Crystal  Functional  Remark  per-path rate constant for interlayer exchange down the step at 25 °C [s⁻¹]  per-path rate constant for interlayer exchange down the step at 100 °C [s⁻¹]  per-path rate constant for interlayer exchange down the step at 250 °C [s⁻¹]  per-path rate constant for interlayer exchange down the step at 400 °C [s⁻¹]
a single Cr adatom at a close-packed step of Ag(100)  transition-state theory on RPBE with r2SCAN+rVV10's prefactor  the same calculation in r2SCAN+rVV10 missed its lab check on barriers; the prefactor is assumed, and may be tenfold off  3.3e+07  3.4e+08  4.7e+09  2e+10
isolated Mg atom adsorbed at the B-type ledge of Al(111) (triangular microfacet geometry)  transition-state theory on r2SCAN+rVV10  this method missed its lab check on barriers; the prefactor is assumed, and may be tenfold off; only a scale, as the barrier is under 3 kT  2.1e+11  3.4e+11  6.2e+11  8.5e+11